At the HSE06@PBE level, orthorhombic GeS in Pnma (-0.5% biaxial strain in the (100) plane) shows a calculated energy gap of 1.51 eV. When unstrained GeS (orthorhombic, Pnma) is measured, the band gap is 1.74 eV (4.2 K). At the DFT-PBEsol level, rock-salt hafnium carbide (remark: without LO-TO splitting) shows a highest optical phonon frequency at Γ of 451 cm^-1. According to DFT-PBE, orthorhombic ordered Ta1.5Nb0.5O5 in Amm2 (-2.4% biaxial strain in the (001) plane) has a calculated lowest direct band-gap energy E_dir of 3.094 eV. At the DFT (LDA) level, normal spinel magnesium orthotitanate (at 10 GPa) shows a calculated lowest direct band-gap energy E_dir of 4.651 eV.